- InHf2NS2 (space group #166): r²SCAN volumetric mass density 8.02 g cm⁻³, signed distance to the hull of all other phases (positive above) 88 meV/atom, cohesive energy of the solid 5.78 eV/atom, total DOS at the Fermi energy 0.26 per eV per atom
- Ca3Lu2Ge5 (space group #63): r²SCAN volumetric mass density 6.03 g cm⁻³, signed distance to the hull of all other phases (positive above) 26 meV/atom, cohesive energy of the solid 4.21 eV/atom, total DOS at the Fermi energy 0.35 per eV per atom
- TaPd3 (space group Pmmn): r²SCAN volumetric mass density 13.67 g cm⁻³, signed distance to the hull of all other phases (positive above) -53 meV/atom, cohesive energy of the solid 5.55 eV/atom, total DOS at the Fermi energy 0.32 per eV per atom
- CsAl6O2N5 (space group #121): r2SCAN+rVV10 volumetric mass density 3.64 g cm⁻³, cohesive energy of the solid 5.68 eV/atom
- LaBi2O4Cl (space group P4/mmm): r²SCAN volumetric mass density 7.62 g cm⁻³, signed distance to the hull of all other phases (positive above) -34 meV/atom, cohesive energy of the solid 4.82 eV/atom
- CuTcO4 (space group C2/m): r²SCAN volumetric mass density 4.67 g cm⁻³, signed distance to the hull of all other phases (positive above) 24 meV/atom, cohesive energy of the solid 4.85 eV/atom
- BaSrLaInO5 (space group #62): r²SCAN volumetric mass density 6.12 g cm⁻³, signed distance to the hull of all other phases (positive above) 42 meV/atom, cohesive energy of the solid 5.52 eV/atom
- Al16AsP15 (space group #10): r²SCAN volumetric mass density 2.43 g cm⁻³, signed distance to the hull of all other phases (positive above) 38 meV/atom, cohesive energy of the solid 4.17 eV/atom
- VBO4 (space group #82): r²SCAN volumetric mass density 2.49 g cm⁻³, signed distance to the hull of all other phases (positive above) 15 meV/atom, cohesive energy of the solid 6.19 eV/atom
- Ir5Au2Ga5 (space group #99): r²SCAN volumetric mass density 16.19 g cm⁻³, signed distance to the hull of all other phases (positive above) 70 meV/atom, cohesive energy of the solid 5.02 eV/atom, total DOS at the Fermi energy 0.29 per eV per atom
- Ta6Au2C3 (space group #166): r²SCAN volumetric mass density 15.77 g cm⁻³, signed distance to the hull of all other phases (positive above) 31 meV/atom, cohesive energy of the solid 7.53 eV/atom, total DOS at the Fermi energy 0.46 per eV per atom
- BaLaHf2N4 (space group P4/nmm): r²SCAN volumetric mass density 8.33 g cm⁻³, signed distance to the hull of all other phases (positive above) 70 meV/atom, cohesive energy of the solid 6.34 eV/atom, total DOS at the Fermi energy 0.16 per eV per atom